DFT results

With PBE+U, we obtain for Ag$_{2}$EuTe$_{2}$ (Pnma, no. 62) an E$_{form}$ of -0.9 eV/atom.
Calculations on TiAs (titanium arsenide) (P6$_{3}$/mmc, no. 194) with DFT (LDA) yield an E$_{form}$ of -1.1 eV/atom.